First-principles data

r2SCAN predicts that IrP4 (space group P21/c) has a N(EF) of 0.14 per eV per atom.

r2SCAN predicts that Ba2GaSi (space group Amm2) has a N(EF) of 0.49 per eV per atom.

r2SCAN gives MgAgAl2 (space group #63) a N(EF) of 0.28 per eV per atom.

r2SCAN gives Zn12In (space group #139) a N(EF) of 0.30 per eV per atom.